{"compound": "pyrochlore Dy2Hf2O7", "system": "neutral oxygen monovacancy, at the O-rich extreme", "method": "r2SCAN", "E_form [eV]": 4.69}
{"compound": "InGaAs2", "space_group": "P-42c", "system": "neutral indium monovacancy, at the In-rich extreme", "method": "r²SCAN+rVV10", "E_form [eV]": 3.48}
{"compound": "Fe2Pd6B", "space_group": "Fm-3m", "system": "neutral iron monovacancy, at the Fe-rich extreme", "method": "r2SCAN", "E_form [eV]": 0.67}
{"compound": "YZr2N3", "space_group": "I4/mmm", "system": "neutral nitrogen monovacancy, at the N-rich extreme", "method": "r2SCAN", "E_form [eV]": 3.86}
{"compound": "Na9Ag3BiNb3O16", "space_group": "R3m", "system": "neutral oxygen monovacancy, at the O-rich extreme", "method": "r2SCAN", "E_form [eV]": 2.14}
{"compound": "Al2Cr3O12 (aluminium chromate)", "space_group": "Pbcn", "system": "neutral oxygen monovacancy, at the O-rich extreme", "method": "r2SCAN", "E_form [eV]": 2.41}
{"compound": "NiCr3Ru4(BO3)8", "space_group": "P-1", "system": "neutral oxygen monovacancy, at the O-rich extreme", "method": "r2SCAN", "E_form [eV]": 5.32}
{"compound": "Bi2WO6 (BWO)", "space_group": "C2/m", "system": "neutral oxygen monovacancy, at the O-rich extreme", "method": "r2SCAN", "E_form [eV]": 3.80}
{"compound": "LiSr2IrO6", "space_group": "I4/m", "system": "neutral oxygen monovacancy, at the O-rich extreme", "method": "r2SCAN", "E_form [eV]": 0.67}
{"compound": "CuPdVO6", "space_group": "P21/m", "system": "neutral O vacancy, O-rich", "method": "r2SCAN", "E_form [eV]": 0.01}
{"compound": "KCu3Ge4Si3S12", "space_group": "P-43n", "system": "neutral germanium monovacancy, at the Ge-rich extreme", "method": "r²SCAN+rVV10", "E_form [eV]": 1.99}
{"compound": "Mo2NiPt3", "space_group": "Pmmm", "system": "neutral nickel monovacancy, at the Ni-rich extreme", "method": "r2SCAN", "E_form [eV]": 1.94}
{"compound": "Al7Sb5Te3", "space_group": "R3m", "system": "neutral Al vacancy, Al-rich", "method": "r²SCAN+rVV10", "E_form [eV]": 2.11}
{"compound": "KBaPdTaO6", "space_group": "Pnnm", "system": "neutral oxygen monovacancy, at the O-rich extreme", "method": "r²SCAN+rVV10", "E_form [eV]": 2.18}
{"compound": "Cu21W11Se4S40", "space_group": "P1", "system": "neutral copper monovacancy, at the Cu-rich extreme", "method": "r2SCAN", "E_form [eV]": 1.52}
{"compound": "TaSbO5", "space_group": "C2", "system": "neutral oxygen monovacancy, at the O-rich extreme", "method": "HSE06", "E_form [eV]": 2.56}
{"compound": "RuBe2H6", "space_group": "R-3", "system": "neutral ruthenium monovacancy, at the Ru-rich extreme", "method": "r2SCAN", "E_form [eV]": 2.13}
{"compound": "Mg3NiO4", "space_group": "Pm-3m", "system": "neutral oxygen monovacancy, at the O-rich extreme", "method": "r²SCAN+U", "E_form [eV]": 6.05}
{"compound": "Sr4Cd2As2Se3", "space_group": "P-3m1", "system": "neutral selenium monovacancy, at the Se-rich extreme", "method": "r²SCAN+rVV10", "E_form [eV]": 5.18}
{"compound": "KSr2SmS4", "space_group": "Cmmm", "system": "neutral sulfur monovacancy, at the S-rich extreme", "method": "r2SCAN", "E_form [eV]": 5.29}
{"compound": "Hg9Cd11Te4S16", "space_group": "P-4", "system": "neutral cadmium monovacancy, at the Cd-rich extreme", "method": "r²SCAN+rVV10", "E_form [eV]": 3.15}
{"compound": "Ir19Al17Si25", "space_group": "I-4m2", "system": "neutral iridium monovacancy, at the Ir-rich extreme", "method": "r2SCAN", "E_form [eV]": 0.40}
{"compound": "Li13Zn11N12", "space_group": "P1", "system": "neutral nitrogen monovacancy, at the N-rich extreme", "method": "PBEsol", "E_form [eV]": 0.54}
{"compound": "Ni4Al3Ge", "space_group": "Im-3m", "system": "neutral Ni vacancy, Ni-rich", "method": "r2SCAN", "E_form [eV]": 0.75}
{"compound": "Ba2FeS4", "space_group": "Pnma", "system": "neutral S vacancy, S-rich", "method": "r²SCAN+rVV10", "E_form [eV]": 0.89}
{"compound": "CoV3N4", "space_group": "P63/mmc", "system": "neutral nitrogen monovacancy, at the N-rich extreme", "method": "r2SCAN", "E_form [eV]": 2.08}
{"compound": "half-Heusler HfNiPb", "system": "neutral nickel monovacancy, at the Ni-rich extreme", "method": "r2SCAN", "E_form [eV]": 1.89}
{"compound": "CoPt2Cu", "space_group": "P4/mmm", "system": "neutral cobalt monovacancy, at the Co-rich extreme", "method": "r2SCAN", "E_form [eV]": 1.15}
{"compound": "Y2Zn6Th2O6S7", "space_group": "P-4m2", "system": "neutral oxygen monovacancy, at the O-rich extreme", "method": "r2SCAN", "E_form [eV]": 6.98}
{"compound": "BaAc5Te8", "space_group": "I-4", "system": "neutral tellurium monovacancy, at the Te-rich extreme", "method": "r²SCAN+rVV10", "E_form [eV]": 3.90}
{"compound": "Ba2CeYTi2N6", "space_group": "P-1", "system": "neutral N vacancy, N-rich", "method": "r2SCAN", "E_form [eV]": 4.12}
{"compound": "Ti13Ta3N16", "space_group": "Pm-3m", "system": "neutral N vacancy, N-rich", "method": "r2SCAN", "E_form [eV]": 0.33}